Simulation summary

| crystal | case | theory | remark | result |
|---|---|---|---|---|
| unsupported (011) nanosheet comprising 8 cationic layers of orthorhombic Pca21-HfO2 | P ∥ c, 2 × (O → 2 F) per face, 37 Å² cell | r2SCAN on r2SCAN+rVV10 geometries | not checked against measurements; includes the effect of the field from its faces' net charge | surface excess energy per unit area, averaged over the top and bottom surfaces and referenced to the crystal and free HF and H2O at 0 K -0.271 J/m^2; E − E_ref (ref.: bulk monoclinic P21/c with isolated HF and H2O at 0 K) -17.0 meV per cation |
| unsupported (011) nanosheet comprising 4 cationic layers of orthorhombic Pca21-ZrO2 | polar direction [001], 1×2 periodicity, 1 O²⁻ relocated per 76 Å² cell (negative face → positive face, by as-cleaved polarity) | HSE06 on r2SCAN+rVV10 geometries | not checked against measurements; the film left that phase as it relaxed, and what it became depends on the search | slab energy in excess of the bulk crystal divided by the total area of both surfaces 1.299 J/m^2; ΔE vs. bulk monoclinic (P21/c) 829.8 meV per cation; vacuum level step across the film (positive-polarization side minus negative-polarization side) 0.78 eV |